trigonal PtSSe (space group No. 156), P3m1 atomic arrangement with 25% mixed pairs by DFT (LDA) (remark: doubtful: it includes the strain energy of another functional's geometry) -> enthalpy of formation -0.5 eV per atom
monoclinic AlB5N6 (space group No. 8), ε_biax = +2.4% in the (001) plane by GFN1-xTB (tight binding) -> ΔE vs. the undeformed cell 16.98 meV atom⁻¹, average in-plane stress (tensile positive) 15.97 GPa